Simulation summary

Compound	Space group	System	Theory	Remark	Result
D022 TaAl$_3$	I4/mmm, no. 139	Li on the Al site (site 1 of 2), 1 in 27	PET-OMAD-S (machine-learned potential)	-	substitutional energy 0.60 eV
ordered In$_{0.75}$Ga$_{0.25}$Se$_{0.75}$S$_{0.25}$	Cm, no. 8	-	rev-vdW-DF2	-	volume 27.8 Å3/atom
Ir3 Pt1	I4/mmm, no. 139	neutral vacant Ir site (site 2 of 2), 32-atom cell, Pt-rich	DFT-HSE06	doubtful: it includes the strain energy of another functional's geometry	energy of formation 1.40 eV
C4 O3 Ti8	C2/m, no. 12	neutral C self-interstitial, 30-atom cell	DFT-HSE06	-	electronic density of states near the Fermi level (within about 0.4 eV) 0.274 states/eV per atom
BaCo2N2	-	(101) film, about 8 Å thick (on the ordered crystal's own axes), with Zn for the outermost Co	WC	-	work function 2.51 eV
Mg9In4	I4/m	Ca substituting for Mg (site 3 of 3), 1 in 27	optB88-vdW	-	electronic density of states near the Fermi level (within about 0.4 eV) 0.399 states/eV per atom
As1 Pt5 Zr1	P4/mmm, no. 123	neutral Pt self-interstitial, 28-atom cell, from the pure elements	DFT-PBEsol	-	energy of formation 2.20 eV
Al1 As3 In2	C222$_1$, no. 20	(110)-oriented surface, 5.6 Å film	DFT-r2SCAN	doubtful: it includes the strain energy of another functional's geometry	surface energy γ 0.79 J m⁻²